Computed values

Calculations on cubic Ba₂GdPaO₆ (space group Fm3̄m, no. 225) with HSE06 yield a computed band gap of 5.26 eV.